Calculated properties

Within PBEsol on HSE06 geometries, C on O's site next to F on O's site in HfO2 (space group Pca21) (charge +2, spin 1/2, on the O site with 3 Hf at a mean 2.10 Å and the O site with 3 Hf at a mean 2.10 Å, about C1 symmetry, nucleus: Hf with 6 O at 2.04 to 2.26 Å and 1 C at 2.47 Å, 2.47 Å from the atom with the most spin) (remark: the electron may be partly the host's own; the isotropic part lacks core polarization) is found to have an A_iso(¹⁷⁷Hf) of 97.5 MHz and a ¹⁷⁷Hf anisotropic hyperfine parameter b (A∥ = a + 2b) of 8.69 MHz.